{"compound": "Sr5Zn6", "space_group": "Cmmm", "system": "neutral Zn vacancy (site 2 of 3), 33-atom cell", "method": "DFT (PBEsol)", "electronic DOS in a window of about ±0.4 eV centered on the Fermi energy [states/eV per atom]": 0.858}
{"compound": "ordered ScSi₁.₅Ge₁.₅", "space_group": "C2/m, #12", "method": "DFT (r2SCAN)", "electronic DOS in a window of about ±0.4 eV centered on the Fermi energy [states/eV per atom]": 0.331, "VRH shear modulus G [GPa]": 66.33, "aggregate Young's modulus Y (VRH) [GPa]": 160.3, "Poisson's ratio from the Hill-averaged bulk and shear moduli": 0.208, "longitudinal sound velocity vl (polycrystalline) [km/s]": 6.232, "shear sound speed (polycrystalline) [km/s]": 3.784}
{"compound": "Ta4MoRuC2N4", "space_group": "Cm", "method": "DFT (r2SCAN)", "electronic DOS in a window of about ±0.4 eV centered on the Fermi energy [states/eV per atom]": 0.406, "Ta₂MoCN₂–Ta₂RuCN₂ mixing energy (Pm endmembers as reference) [meV atom⁻¹]": 18.63}
{"compound": "AlNi₈RhLa₂", "space_group": "Cmmm, #65", "system": "v_{La} (q = 0), supercell size: 36 atoms", "method": "DFT (r2SCAN)", "electronic DOS in a window of about ±0.4 eV centered on the Fermi energy [states/eV per atom]": 1.097}
{"compound": "Ti4SiC2Sb", "space_group": "P-6m2", "method": "rev-vdW-DF2", "electronic DOS in a window of about ±0.4 eV centered on the Fermi energy [states/eV per atom]": 0.545}
{"compound": "Au₂Nb", "space_group": "P6/mmm, #191", "system": "Zr_{Au}, 5.56% Zr doping", "method": "r²SCAN+SOC", "electronic DOS in a window of about ±0.4 eV centered on the Fermi energy [states/eV per atom]": 0.589}
{"compound": "Fe2Si", "space_group": "P-3m1", "method": "r²SCAN+rVV10", "remark": "doubtful", "electronic DOS in a window of about ±0.4 eV centered on the Fermi energy [states/eV per atom]": 0.420, "spin polarization near EF [%]": 34.55, "largest atomic spin magnetic moment [μ_B]": 2.803}
{"compound": "NiGdP", "space_group": "P6₃/mmc, #194", "method": "DFT (PBEsol)", "electronic DOS in a window of about ±0.4 eV centered on the Fermi energy [states/eV per atom]": 0.486, "spin polarization near EF [%]": 9.75, "largest atomic spin magnetic moment [μ_B]": 7.021}
{"compound": "Nb₅TaAs₃P₃", "space_group": "Imm2, #44", "method": "hybrid DFT (HSE06)", "electronic DOS in a window of about ±0.4 eV centered on the Fermi energy [states/eV per atom]": 0.159}
{"compound": "CuCaO₂", "space_group": "P4/mmm, #123", "system": "Pt_{Ca}, 1 out of 8", "method": "DFT (r2SCAN)", "electronic DOS in a window of about ±0.4 eV centered on the Fermi energy [states/eV per atom]": 0.276}
{"compound": "NiPS", "space_group": "P2₁/c, #14", "method": "hybrid DFT (HSE06)", "electronic DOS in a window of about ±0.4 eV centered on the Fermi energy [states/eV per atom]": 0.445}
{"compound": "NiMn₃", "space_group": "Fmmm, #69", "system": "Co_{Ni}, 1 out of 8", "method": "DFT (r2SCAN)", "remark": "doubtful", "electronic DOS in a window of about ±0.4 eV centered on the Fermi energy [states/eV per atom]": 0.615, "spin polarization near EF [%]": -39.23, "net magnetic moment of the simulation cell (spin only) [μ_B]": 30.31, "largest atomic spin magnetic moment [μ_B]": 3.805}
{"compound": "PtNi₃Co₈W₄", "space_group": "I4/mmm, #139", "method": "DFT (PBEsol)", "electronic DOS in a window of about ±0.4 eV centered on the Fermi energy [states/eV per atom]": 0.882, "WCo₂Pt–WCo₂Ni mixing energy (P4/mmm endmembers as reference) [meV atom⁻¹]": 3.286}
{"compound": "AuGeAs₂", "space_group": "I-42d, #122", "system": "Ga_{Au}, 1 out of 8", "method": "hybrid DFT (HSE06)", "electronic DOS in a window of about ±0.4 eV centered on the Fermi energy [states/eV per atom]": 0.309}
{"compound": "Ti15FeIn8N8", "space_group": "P3m1", "method": "rMS-RPBEl", "electronic DOS in a window of about ±0.4 eV centered on the Fermi energy [states/eV per atom]": 0.500, "spin polarization near EF [%]": -5.97, "largest atomic spin magnetic moment [μ_B]": 2.637}
{"compound": "anti-CdI2-type Ta₂C", "system": "Rh_{Ta}, 1 out of 18", "method": "r²SCAN+rVV10", "electronic DOS in a window of about ±0.4 eV centered on the Fermi energy [states/eV per atom]": 0.308}
{"compound": "CuSn2SeS3", "space_group": "R-3m", "system": "neutral Cu vacancy, 28-atom cell", "method": "HSE12s", "electronic DOS in a window of about ±0.4 eV centered on the Fermi energy [states/eV per atom]": 0.266}
{"compound": "SrMg8Ir4", "space_group": "I4/mmm", "system": "neutral B interstitial, 52-atom cell", "method": "hybrid DFT (HSE06)", "remark": "doubtful: the cells may differ in a second way, such as a distortion that only some of them made, so their differences needn't come from the stated change", "electronic DOS in a window of about ±0.4 eV centered on the Fermi energy [states/eV per atom]": 0.382}
{"compound": "InZn₂Rh₄Mg", "space_group": "P4/mmm, #123", "system": "Au_{Mg}, 1 out of 4", "method": "WC", "electronic DOS in a window of about ±0.4 eV centered on the Fermi energy [states/eV per atom]": 0.568}
{"compound": "Ca3Pd2Ga3Ge", "space_group": "P31m", "system": "neutral Ge-on-Ga antisite, 27-atom cell", "method": "rev-vdW-DF2", "electronic DOS in a window of about ±0.4 eV centered on the Fermi energy [states/eV per atom]": 0.394}
{"compound": "ThCr2Si2-type Co₂SrSi₂", "space_group": "I4/mmm, #139", "system": "Si_{Co} (q = 0), supercell size: 25 atoms", "method": "GAM", "remark": "doubtful: it relaxed to a cell whose proportions differ from the given one's by over 8%", "electronic DOS in a window of about ±0.4 eV centered on the Fermi energy [states/eV per atom]": 0.660}
{"compound": "Ga₂CuPt₄La", "space_group": "R-3m, #166", "system": "Zn_{Ga}, 1 out of 8", "method": "optB88-vdW", "electronic DOS in a window of about ±0.4 eV centered on the Fermi energy [states/eV per atom]": 0.418}
{"compound": "Al₈CuMoTa", "space_group": "Cm, #8", "system": "v_{Al} (q = 0) (next to 8 Al, 2 Cu and 2 Ta), supercell size: 33 atoms", "method": "DFT-LDA", "electronic DOS in a window of about ±0.4 eV centered on the Fermi energy [states/eV per atom]": 0.335}
{"compound": "IrBa₂O₄", "space_group": "I4/mmm, #139", "system": "K_{Ba}, 1 out of 10", "method": "hybrid DFT (HSE06)", "remark": "doubtful: the run may have ended in a false, metastable or unconverged electronic or spin state", "electronic DOS in a window of about ±0.4 eV centered on the Fermi energy [states/eV per atom]": 0.373}
{"compound": "ordered Sn₀.₁Ge₀.₉", "space_group": "I-4m2, #119", "method": "BEEF-vdW", "electronic DOS in a window of about ±0.4 eV centered on the Fermi energy [states/eV per atom]": 0.046}
{"compound": "PdCo", "space_group": "P3m1, #156", "system": "Zn_{Co} (site 1 of 6), 5.56% Zn doping", "method": "hybrid DFT (HSE06)", "remark": "doubtful: the cells may be in different spin or electronic states, so their differences needn't come from the stated change", "electronic DOS in a window of about ±0.4 eV centered on the Fermi energy [states/eV per atom]": 0.365, "spin polarization near EF [%]": -22.16, "net magnetic moment of the simulation cell (spin only) [μ_B]": 39.52, "largest atomic spin magnetic moment [μ_B]": 2.340}
{"compound": "Sn₄Ag₃MgBa₂", "space_group": "P-4m2, #115", "method": "DFT (PBEsol)", "electronic DOS in a window of about ±0.4 eV centered on the Fermi energy [states/eV per atom]": 0.417}
{"compound": "Al₃AuCa₃Ge₂", "space_group": "P31m, #157", "system": "Pb_{Al}, 1 out of 9", "method": "mBEEF", "electronic DOS in a window of about ±0.4 eV centered on the Fermi energy [states/eV per atom]": 0.217}
{"compound": "SnPdBaSi₂", "space_group": "I4mm, #107", "system": "Au_{Pd}, 1 out of 5", "method": "OFR2", "electronic DOS in a window of about ±0.4 eV centered on the Fermi energy [states/eV per atom]": 0.336}
{"compound": "WZrN", "space_group": "P4/nmm, #129", "method": "MS0", "electronic DOS in a window of about ±0.4 eV centered on the Fermi energy [states/eV per atom]": 0.860}
{"compound": "La2Al2Ge", "space_group": "Cmcm", "system": "neutral Ge interstitial, 30-atom cell", "method": "r²SCAN+D3(BJ)", "electronic DOS in a window of about ±0.4 eV centered on the Fermi energy [states/eV per atom]": 0.547}
{"compound": "InZnAuBa", "space_group": "R3m, #160", "system": "Ge_{In}, 1 out of 8", "method": "r²SCAN+SOC", "electronic DOS in a window of about ±0.4 eV centered on the Fermi energy [states/eV per atom]": 0.608}